Crystal & Space group & Case & Theory & Result & experimental value \\
\hline
SnBaSSe & Pmm2 & - & DFT (PBEsol) & wavenumber of the lowest-lying optical phonon at the Brillouin zone centre (negative if imaginary) -64.86 cm^-1 & - \\
Ni3SrSi2 & P6/mmm & - & DFT (PBEsol) & wavenumber of the lowest-lying optical phonon at the Brillouin zone centre (negative if imaginary) 74.51 cm^-1 & - \\
AlP & P4_2/mnm & - & DFT-LDA & wavenumber of the lowest-lying optical phonon at the Brillouin zone centre (negative if imaginary) 40.79 cm^-1; average high-frequency dielectric constant 8.109; orientationally averaged refractive index in the long-wavelength limit 2.848; ne − no -0.051 & AlP (zinc-blende, F-43m): electronic permittivity 7.5, refractive index 2.99 (at 500 nm) \\
BiPO4 & Cmcm & at 2 GPa & DFT (PBEsol) & wavenumber of the lowest-lying optical phonon at the Brillouin zone centre (negative if imaginary) 13.86 cm^-1; average high-frequency dielectric constant 4.351; orientationally averaged refractive index in the long-wavelength limit 2.086 & - \\